DFT results

When the point defect $\mathrm{C_{i}}$ in alpha-aluminum(III) oxide [R-3c, No. 167] (charge +3, spin 1/2, about C1 symmetry, nucleus: Al with 6 O at 1.75 to 2.17 Å, 2.43 Å from the atom with the most spin) is calculated with PBEsol on HSE06 geometries (remark: a lower, rearranged state exists; the isotropic part lacks core polarization), the isotropic component of the aluminum-27 hyperfine interaction is 21.9 MHz and the axial hyperfine coupling constant b of ²⁷Al with A∥ = a + 2b is 1.55 MHz.